Computed values

HSE06 run on ordered MgS0.125Se0.875 (space group P3m1), -4.5% (0001) biaxial strain, out-of-plane dimension fixed finished: calculated band-gap energy = 3.96 eV
GLLB-SC run on ordered CdS0.25Se0.5Te0.25 (space group Amm2), at 8 gigapascals finished: calculated band-gap energy = 1.02 eV
r²SCANh run on rock-salt CdS (space group Fm-3m), at 5 GPa finished: calculated band-gap energy = 1.31 eV [measured: CdS (P63mc) at ambient pressure: band gap 2.4 eV (bulk)]
M06-2X run on Ag3NO3Se (space group R3c) finished: calculated band-gap energy = 4.78 eV
HSE06+D3(BJ) run on Ag2TeCl6 (space group R-3), ordered R3 structure with 67% unlike-atom pairs finished: calculated band-gap energy = 3.47 eV
SCAN run on C12H10Cl2HgN2O4 (space group P-1), at 2 gigapascals finished: calculated band-gap energy = 2.29 eV
r2SCAN run on Fe12Si5 (space group R32) finished: calculated band-gap energy = 0.00 eV
r2SCAN run on SrCaNI (space group P-3m1) finished: calculated band-gap energy = 2.43 eV
HSE06 run on Cs2MoF6 (space group P-3m1) finished: calculated band-gap energy = 2.25 eV
HSE06 run on Cd2Hg4S3Se3 (space group Cm), -2.4% (100) biaxial strain, out-of-plane dimension fixed finished: calculated band-gap energy = 0.64 eV
rev-vdW-DF2 run on Co2Pt3Ni3 (space group Pm) finished: calculated band-gap energy = 0.00 eV
LDA run on In5GaN3As3 (space group P3m1) finished: calculated band-gap energy = 0.00 eV